gaseous ReBr / r²SCAN-D4//PBE0-D3(BJ) (remark: a ground state's spin is unsure; the program warned about an electronic state) / energy of the septet relative to the quintet -39.7 kJ/mol